Simulation summary

Compound & Symmetry & Theory & Volume per atom [Å^3/atom] \\
\hline
TaPtAl$_2$ & Cmmm & DFT-PBEsol & 15 \\
SnTl$_2$Se$_2$O$_8$ & R$\bar{3}$m & DFT-PBEsol & 16 \\